Crystal & Case & Theory & Remark & Result \\
\hline
interstitial O atom in the vicinity of the a-HfO$_2$/a-InGaZn$_4$O$_7$ interface & 2.8 Å into the amorphous InGaZn4O7 from interface 1, bonded to 1 In + 1 O + 1 Zn at charge +1, bonded to 1 Ga + 3 Zn at charge -2, Fermi level at the VBM of amorphous InGaZn4O7, against O2 molecules & HISS & one site in one model; the defect moves or rebonds away from this site; its depth differs with its charge; not checked against measurements & E$_f$ (q = -1) 3.54 eV \\
COH adsorbed on Si/Ti-terminated C54-TiSi2(131) (axes a < b < c) & - & RPBE//rev-vdW-DF2 & the same calculation in rev-vdW-DF2 missed its lab check & formation energy (gas-phase references: CH$_4$, H$_2$O, H$_2$) 2.23 eV \\
PF2 adsorbed on Si-terminated NiSi2(111) & - & rev-vdW-DF2 & this method missed its lab check & formation energy (gas-phase references: HF, PH$_3$, H$_2$) -1.12 eV \\
CH$_3$C(CH$_2$)NCHC adsorbed on Ni-terminated δ-Ni$_2$Si(100) (axes b < a < c) & - & RPBE//rev-vdW-DF2 & the same calculation in rev-vdW-DF2 missed its lab check; the surface itself rearranges & formation energy (gas-phase references: CH$_4$, NH$_3$, H$_2$) 7.72 eV \\
SiH$_2$Cl(ads) on Si-terminated t-MoSi$_2$(112) (O precoverage = 12.1 nm⁻²) & lateral cell area: 1.24 nm² & r2SCAN+rVV10//rev-vdW-DF2 & the same calculation in rev-vdW-DF2 missed its lab check on clean surfaces; the surface itself rearranges; the layer has a lower arrangement that the search missed; may include a further rebuilding of the surface & formation energy (gas-phase references: SiH$_4$, HCl, H$_2$) -1.10 eV \\
adsorbed OH on Rh(111) with preadsorbed O at 9.9 atoms/nm² & lateral cell area: 1.01 nm² & r2SCAN+rVV10//rev-vdW-DF2 & the same calculation in rev-vdW-DF2 missed its lab check on clean surfaces; the layer rearranges into a higher form than its reference, and a lower one may exist; the search may have missed a lower arrangement of the layer; the slab's lower magnetic state isn't used & ΔE$_{form}$ (ref. H$_2$O(g) and H$_2$(g)) 0.63 eV; ΔE$_{ads}$ relative to the clean surface (positive = weaker adsorption) 0.81 eV \\
substitutional chlorine impurity (Cl_O) in low-density (4.75 g cm⁻³) amorphous InGaZnO$_4$ & E$_F$ at CBM, vs. ½Cl$_2$ and ½O$_2$, original O-site coordination: 1 Ga (1.81 Å) + 2 In (2.05, 2.21 Å) & r²SCAN & a learned potential made the glass; not checked against measurements; one site in one model; may include the glass's own relaxation; the ion has left its site, so it's more like an interstitial near a neutral vacancy & E$_f$ (q = -1) 1.33 eV \\
interstitial O in amorphous In-Zn-O with an In/Zn atomic ratio of 2/1 & where, in charge state 0, a peroxide bond joins an O with 2.17 and 2.18 Å bonds to In and an O with 2.14 and 2.26 Å bonds to In, E$_F$ at the conduction band bottom, referenced to half the energy of O$_2$ & DD-PBE0 & a learned potential made the glass; not checked against measurements, and a related check on crystals missed; one site in one model & E$_f$ (q = 0) 0.77 eV; E$_f$ (q = -2) -0.99 eV \\